DFT results

Zr3Ge2SiN8 (Imm2), neutral vacancy on the N sublattice (next to 1 Ge and 3 Zr), 28-atom cell, μ_i = μ_i(pure element) / optB86b-vdW (remark: doubtful: it includes the strain energy of another functional's geometry) / formation energy: 2.54 eV
ZnHg3Se2Te2 (Pm), neutral vacancy on the Zn sublattice, 32-atom cell, μ_i = μ_i(pure element) / hybrid DFT (HSE06) / formation energy: 2.25 eV
Au3Pd (Pmm2), neutral H in an interstitial position, 32-atom supercell, Pd-rich conditions / optPBE-vdW (remark: doubtful: it includes the strain energy of another functional's geometry) / formation energy: 0.41 eV
Ga2TaSr3O9 (P-3m1), neutral vacancy on the Ga sublattice, 30-atom cell, μ_i = μ_i(pure element) / DFT-PBEsol / formation energy: 9.99 eV